{"compound": "common salt", "space_group": "Fm-3m", "system": "under uniaxial tension along [110], all other stress components relaxed", "method": "RPBE", "true tensile stress (at 1% tensile strain) [GPa]": 0.30, "true tensile stress (at 2.5% tensile strain) [GPa]": 0.71, "true tensile stress (at 5% tensile strain) [GPa]": 1.34, "true tensile stress (at 7.5% tensile strain) [GPa]": 1.86, "true tensile stress (at 10% tensile strain) [GPa]": 2.32, "true tensile stress (at 12.5% tensile strain) [GPa]": 2.68}